* (101) Ir4 Nb5 Pd1 surface (No. 123), t_film = 8.4 Å: hybrid DFT (HSE06) electron work function 4.0 eV
* (11-20) Ni1 O6 Pt1 Sr2 surface (No. 148), t_film = 11.1 Å: hybrid DFT (HSE06) calculated Eg 0.8 eV
* L21 ScNi2Ga, neutral Sc vacancy defect (VSc), 32-atom host supercell, chemical potentials taken from the elemental phases: DFT (LDA) (remark: doubtful: it includes the strain energy of another functional's geometry) E_f 3.6 eV
* C1 Ge5 Si2 (No. 35), neutral C vacancy defect (VC), supercell of 32 atoms: DFT (r2SCAN) (remark: doubtful: a label or description may not fit the structure that was computed) density of states within about 0.4 eV of the Fermi energy 0.171 states/eV per atom
* HfTi2Al4 (I4/mmm), (101) surface, 4.1 Å film: DFT (LDA) electron work function 4.5 eV
* In1 Pd3 (No. 59): DFT-PBEsol Debye temperature (elastic) 269.0 K
* Y3PtAuAgIn3 (P3), neutral H interstitial, 27-atom cell, from the pure elements: optPBE-vdW (remark: doubtful: it includes the strain energy of another functional's geometry) E_f -0.1 eV
* S3 Te1 W2 (No. 12): HSE06+D3(BJ) (remark: doubtful: it includes the strain energy of another functional's geometry) enthalpy of formation -0.7 eV per atom
* hexagonal palladium monotelluride, P at the Te position (PTe), on 1 of 16 sublattice sites: PET-OMAD-S (machine-learned potential) substitutional energy 0.5 eV
* KMoPO5Cl (P4/nmm), Se substituting for P, 1 in 4: HISS (remark: doubtful: the result may have an error that comes from the set-up or the analysis) maximum atom-resolved spin moment 0.504 Bohr magnetons
* (11-20) copper aluminum diselenide surface (No. 160), t_film = 9.9 Å: hybrid DFT (HSE06) calculated lowest direct bandgap 1.529 eV [experimental value: bulk CuAlSe2 (I-42d): band gap = 2.67 eV (direct)]
* (100) C3 Si2 W1 surface (No. 44), t_film = 7.6 Å: DFT-PBEsol electron work function 4.8 eV
* InNbO4 (P2/c), Cd substituting for In, 1 in 4: DFT (LDA) (remark: doubtful: it includes the strain energy of another functional's geometry) substitutional energy 3.3 eV
* CaBiSe2Br (C2/m): PET-OMat-S+D3(BJ) (machine-learned potential) enthalpy of formation -1.3 eV per atom
* Ag3 Pt1 Zn4, film, in (110) orientation,, thickness ≈ 8 Å, In substituted for the outermost Ag: DFT-PBEsol electron work function 4.3 eV
* As1 Ba2 Ge1 Pt6 (No. 166): hybrid DFT (HSE06) calculated Eg 0.0 eV
* (001) cerium gallate surface (No. 62), t_film = 8.1 Å: SevenNet-l3i5 (machine-learned potential) surface energy 0.8 J m⁻²
* (100) Ba2 F1 O3 Y1 surface (No. 129), t_film = 4.3 Å: DFT-PBEsol surface energy 0.6 J m⁻²
* Ge2 La1 Pd1 Zn1 (No. 119): hybrid DFT (HSE06) calculated Eg 0.0 eV
* Bi8 O3 S9 (No. 1): MACE-MPA-0 (machine-learned potential) Debye temperature (elastic) 104.0 K
* perovskite strontium stannate (No. 62): hybrid DFT (HSE06) calculated widest band gap in the vicinity of the Fermi level 3.545 eV, calculated electronic gap between occupied and empty levels 3.545 eV [experimental value: optical gap = 3.88 eV (298 K, direct allowed transition, undoped, UV-visible absorption)]
* Ga1 In7 Se6 Te2 (No. 6), neutral In vacancy defect (VIn) (site 2 of 7), supercell of 32 atoms: rVV10 calculated electronic gap between occupied and empty levels 0.000 eV
* TaRh3 (P63/mmc), (0001) surface, 11.0 Å film: HISS (remark: doubtful: it includes the strain energy of another functional's geometry) surface energy 2.8 J m⁻²
* As5 In8 P3 (No. 156), Hg at the In position (HgIn) (site 3 of 8), on 1 of 24 sublattice sites: r2SCAN+D4 (remark: doubtful: it includes the strain energy of another functional's geometry) substitutional energy 1.6 eV
* TiVO4 (Pmc21), (110) surface, 10.4 Å film: hybrid DFT (HSE06) ionization potential 7.0 eV
* A15 Ti3Pt: r2SCAN+SOC density of states within about 0.4 eV of the Fermi energy 1.172 states/eV per atom
* B4 Cr2 V1 W3 (No. 5), neutral W vacancy defect (Va_W) (site 1 of 2), 30-atom host supercell, chemical potentials taken from the elemental phases: hybrid DFT (HSE06) (remark: doubtful: it includes the strain energy of another functional's geometry) E_f 3.4 eV
* beta-aluminum titanate (No. 63), C at the O position (CO) (next to 3 Al and 1 Ti), on 1 of 30 sublattice sites: HISS calculated widest band gap in the vicinity of the Fermi level 3.734 eV, calculated electronic gap between occupied and empty levels 3.734 eV, net spin magnetisation per cell 2 Bohr magnetons, maximum atom-resolved spin moment 1.041 Bohr magnetons
* Fe2Co2Ge (R-3m), (0001) surface, 12.4 Å film: DFT-PBEsol electron work function 4.2 eV
* Ag1 Cu2 Ru1, film, in (11-20) orientation,, thickness ≈ 8 Å, Rh substituted for the outermost Ag: hybrid DFT (HSE06) calculated Eg 0.0 eV
* Ge1 Si1 Sn2 (No. 40), neutral Ge self-interstitial (Ge_i), 32-atom host supercell, chemical potentials taken from the elemental phases: DFT-PBEsol E_f 1.3 eV
* Bi2Sn3As6 (Cm), V substituting for Sn (site 3 of 3), 1 in 9: DFT (r2SCAN) (remark: doubtful: this method may have relaxed the cell to another structure than the given one) density of states within about 0.4 eV of the Fermi energy 0.247 states/eV per atom, spin polarisation in the vicinity of the Fermi level 17.96 %